Simulation summary

With r2SCAN, we obtain for the N–Sn complex (N_i–Sn_Hf) in monoclinic HfO2 (q = -3, 3-fold coordinated O site, host O–Hf bond lengths 2.04–2.14 Å) a Bader charge on a single O atom at 2.9 Å from the defect centre of -1.27 e, a Bader charge on a single O atom at 3.1 Å from the defect centre of -1.28 e, a Bader charge on a single O atom at 3.2 Å from the defect centre of -1.34 e, a Bader charge on a single Hf atom at 3.2 Å from the defect centre of 2.60 e, a Bader charge on a single O atom at 3.3 Å from the defect centre of -1.35 e and a Bader charge on a single O atom at 3.5 Å from the defect centre of -1.28 e.

Calculations on an O atom (in C4H10AlO4; bonded to 2 O) of the adsorbed product of the step O-AlMe(OiPr)* + O3 → O-Al(OiPr)(CH2-OOOH)* (earlier: AlMe2(OiPr) monomer binds at O-H and loses Me as CH4) on silanol-terminated SiO2 (α-cristobalite, (101) face) with 4.9 single ≡Si–OH sites per nm² (surface coverage 0.61 nm⁻²) with r2SCAN on r2SCAN+rVV10 geometries (remark: the product may have lower forms; less sure, as electrons probably drifted into a level that the hole pulls down) yield a Q_Bader of O (final state, incl. core-hole charge) of 0.05 e and an adsorbate Bader electron gain in the core-hole state (overstates charge transfer) of 0.16.